AlSeCl in P3m1 | PET-MAD-S 1.6+D3(BJ) (machine-learned potential) | volume: 25.7 Å³/atom
NaAg2SbBr6 in No. 146, neutral Br-site vacancy (V_Br) (site 1 of 2), 30-atom supercell | GGA-PBEsol | net spin moment of the cell: 1 μB | largest spin moment on one atom: 0.389 μB
Y2PdGe2 in No. 127, (100) surface plane, 6.8 Å slab | HSE | work function: 3.47 eV
ordered Sn0.4375Ge0.4375Si0.125 in No. 156, neutral Ge-site vacancy (V_Ge) (site 3 of 7), 48-atom supercell | LDA (remark: doubtful) | net spin moment of the cell: 0.473 μB | largest spin moment on one atom: 0.121 μB
CaMo6Te6 in P-6, neutral Te vacancy (site 2 of 2), 26-atom cell, from the pure elements | GGA-PBEsol | defect formation energy: 2.65 eV
CsRbBi2H2 in No. 1 | r²SCAN (remark: doubtful) | volume: 35.7 Å³/atom
Sr2Sn3O8 in No. 12, (110) surface plane, 11.1 Å slab | GGA-PBEsol | electron affinity: 3.53 eV
Ca6SnSiNF in No. 216 | HSE | onset of strong absorption (10 per μm): 1.426 eV | reflectance at 589 nm: 34.02 % | refractive index at 589 nm: 3.457 | extinction coefficient at 589 nm: 1.046 | refractive index at 193 nm: 0.994 | extinction coefficient at 193 nm: 1.584
TiAl8 in I4/mmm | GGA-PBEsol | bulk modulus: 93 GPa
SnSi5Ge6 in No. 3, As substituting for Ge (As_Ge) (next to 3 Si and 1 Sn), on 1 of 12 sublattice sites | PET-OMat-S (machine-learned potential) | substitution energy: 0.18 eV
KCrSeTe in No. 160 | r²SCAN+rVV10 | net moment: 0.75 μB/atom
Mg4RhCu3 in No. 123, neutral Mg-on-Cu antisite (Mg_Cu) (site 1 of 3), 32-site supercell, all Δμ = 0 relative to the elemental phases | HSE (remark: doubtful: it includes the strain energy of another functional's geometry) | defect formation energy: 0.50 eV
Co2ZrSi2 in I4/mmm, As substituting for Si, 1 in 10 | r²SCAN | lattice constant a: 3.721 Å | lattice constant c: 9.656 Å | mean distance from the doped site to its 5 nearest neighbours: 2.303 Å | change in volume per atom: 0.644 %
Ni3C in R-3c, S substituting for C, 1 in 8 | N12 | substitution energy: 0.11 eV
Y6Sn3N2 in No. 139 | GGA-PBEsol | density of states within about 0.4 eV of the Fermi level: 0.215 states/eV per atom
YHf2Zr3N6 in No. 12, (100) surface plane, 20.6 Å slab | HISS | density of states within about 0.2 eV of the Fermi level: 0.248 states/eV per atom
Rb2TcBr2I4 in No. 12, (001) surface plane, 6.3 Å slab | CHGNet 0.3.0 (machine-learned potential) (remark: doubtful: a label or description may not fit the structure that was computed) | surface energy: 0.02 J/m2
AlB2P2As in No. 5, (100) surface plane, 10.3 Å slab | GGA-PBEsol | ionization energy: 4.86 eV
AuIn2Sn2Sb in No. 166, (11-20) surface plane, 10.8 Å slab | GGA-PBEsol | calculated band gap: 0.00 eV
BaIrRhB2 in No. 119, (100) surface plane, 3.9 Å slab | LDA (remark: doubtful: it includes the strain energy of another functional's geometry) | surface energy: 1.82 J/m2
Zr4InSiC2 in No. 187 | OFR2 | density of states within about 0.2 eV of the Fermi level: 0.375 states/eV per atom
VSn2, (0001) surface slab, roughly 7 angstroms thick | PBEsol+DMFT | calculated band gap: 0.00 eV
BaCuSn in No. 129, (100) surface plane, 7.0 Å slab | r²SCAN | surface energy: 0.66 J/m2
Pt4Ni in No. 87, neutral Ni-site vacancy (V_Ni), 30-atom supercell | HISS (remark: doubtful: the cells may be in different spin or electronic states, so their differences needn't come from the stated change) | net spin moment of the cell: 16.67 μB